Calculated properties

When an N atom (in C4H12HfN2; bonded to 2 C and Hf) of the adsorbed product of the step O-H* + O-Hf(NMe2)3* → (O)2Hf(NMe2)2* + HNMe2 (earlier: Hf(NMe2)4 binds at O-H and loses NMe2 as HNMe2) on amorphous HfO2 surface at a coverage of 6.7 OH per nm² (coverage 0.84 per nm²) is calculated with HSE06 ΔSCF on r2SCAN+rVV10 geometries (remark: its lab check passed, but had no case like this; one small patch, and a learned potential made the glass; the product may have lower forms), the N 1s binding energy (referenced to the vacuum level of the adsorbate-free surface, calibrated to one measured line) is 402.08 eV.
We ran HSE06 on a sulfur–magnesium defect pair (S_O–Mg_Ga) in beta-Ga2O3 in C2/m (charge 0, spin 1/2, on the O site with 3 Ga at a mean 1.91 Å and the Ga site with 6 O at a mean 2.00 Å, about C1 symmetry, nucleus: Ga with 5 O at 1.93 to 2.08 Å and 1 S at 2.33 Å, 2.33 Å from the atom with the most spin) (remark: this charge is never the stable one; the isotropic part lacks core polarization) and found that its A_iso(⁶⁹Ga) is -41.3 MHz and its b(⁶⁹Ga) (axial hf term, A∥ = a + 2b) is -0.77 MHz.
We ran LAK on r2SCAN geometries on cubic BN (F-43m) with Zn on 6.25% of the B sites (5.3×10²¹ cm⁻³) (periodic array of neutral dopants, at the undoped r2SCAN lattice, no spin-orbit coupling) (remark: not checked against measurements; its carriers are neither clearly free nor bound; the valence band edge is ill-defined) and found that its doping-induced shift of the lowest sublevel of the split valence band edge is -0.967 eV, its spectral weight of the lowest sublevel of the split valence band edge is 31 %, its doping-induced shift of the second-lowest sublevel of the split valence band edge is 0.567 eV and its Bloch spectral weight of the second level of the split VBM in order of increasing energy is 59 %.
When an ordered monolayer of the amine C8H19N (R-NH2 → RNH2*, R = octyl) on unmodified nickel (111) (4.81 molecules per nm², 1 per cell) is calculated with rev-vdW-DF2 (remark: not checked against measurements), the SAM formation energy per molecule vs the unfunctionalized surface and gas-phase precursor (negative if exothermic) is -1.43 eV, the monolayer formation energy per unit area from the uncoated surface and the gas (negative if favourable) is -6.9 eV/nm² and the substrate workfunction (WF) before SAM deposition is 5.36 eV.
We ran r2SCAN with HSE06 band edges on a phosphorus interstitial defect (P_i) in ordered In0.25Al0.75As in P-43m (an ordered alloy, in the growth that favours it most, with chemical potentials relative to the elements of -0.24 eV for P) (remark: a lower state may be missing; an unsure finite-size correction; not checked against measurements) and found that its formation energy in the +3 charge state with the Fermi level at the valence band maximum is 2.57 eV.
We ran HSE06 on nickel incorporated on the titanium sublattice (Ni_Ti) in tetragonal perovskite BaTiO3 (remark: the perfect host is probably unstable at 0 K; this charge state isn't settled) and found that its d_min(Ni–O), q = +2 is 1.81 Å and its off-center displacement of Ni (charge state +2) is 0.45 Å.
When the cleavage of the Si–O bond by H3PO4 in water for the Si(OH)3-OSi(OH)3 cluster model of SiO2 (3 further explicit waters, etchant at 1 mol/L, a second alternative to the lowest path found, associative path) is calculated with r2SCAN-D4/SMD//B3LYP-D4 (remark: this method missed its lab check), the Gibbs free energy barrier at 25 °C (largest rise from the reactants or any preceding minimum) is 74.0 kJ/mol.
We ran HSE06 on Co on Y's site in cubic Y2O3 in Ia-3 (charge -2, spin 1, on the Y site with 6 O at a mean 2.28 Å, about C1 symmetry, nucleus: Co with 3 O at 2.01 to 2.09 Å, part of the defect and with the most spin) (remark: not checked against measurements) and found that its CQ(⁵⁹Co) is 52.6 MHz and its nuclear quadrupole coupling asymmetry η is 0.68.
When one Cs atom on free-standing pristine monolayer InSe is calculated with RPBE on r2SCAN+rVV10 geometries (remark: not checked against measurements), the trans-sheet penetration energy barrier measured from the as-landed position is 2.94 eV.
When the reaction Ni(Me-amd)2* → Ni(CH3NC(CH3)NCH2)(Me-amd)* + H* on Al/Ni-terminated NiAl(110) precovered with 2.4 Me-amd per nm² (1.64 nm² cell, Me-amd: N,N'-dimethylacetamidinate) is calculated with harmonic transition-state theory on RPBE//rev-vdW-DF2 (remark: any barrier to entering the layer is left out; may be too fast, as any rise to the separated fragments isn't counted), the base-10 logarithm of the reaction probability per incident gas molecule at 300 °C, if not blocked by the layer is -52.8.
We ran RPBE//rev-vdW-DF2 on the loss of one H atom from adsorbed CH2CHC to the Si/Ti-terminated Ti5Si3(0001) surface, leaving CHCHC* and H* (remark: not checked against measurements; the program warned about an electronic state) and found that its reaction energy relative to isolated adsorbed species, without coadsorbate interactions is -1.19 eV.
We ran r2SCAN on an O atom (bonded to 4 Zn; to 5 Zn without the defect; 3.21 Å from the defect) at interstitial H (charge -1; as a hydroxyl; nearest metals Zn at 2.2 Å, Zn at 2.2 Å, Zn at 2.6 Å, In at 2.7 Å and In at 2.9 Å) in non-crystalline In-Zn oxide of metal composition In:Zn = 1:2 (remark: not checked against measurements; a learned potential made the glass; it may ionize in a larger cell; metals trap two of the electrons, and in HSE06 such forms are almost never as stable as charge +1; without the cell's charged background, about 0.2 eV higher per unit of positive charge; with the core hole its sign may differ) and found that its initial-state contribution to the O 1s binding energy shift from the average over O atoms in the defect-free film is -0.43 eV and its defect-induced initial-state shift in the O 1s binding energy of the same atom is -0.42 eV.